| formula | symmetry | functional | remark | surface energy [J m-2] | experimental value |
|---|---|---|---|---|---|
| (11-1) Li2Mn2GaTe5 surface | Cc | r²SCAN | perhaps lowered by a distortion | 0.3 | - |
| (11-1) titanium dioxide surface | C2 | r²SCAN | - | 0.8 | TiO2 (rutile, P42/mnm): mean surface energy 2.2 J/m² (surface enthalpy) |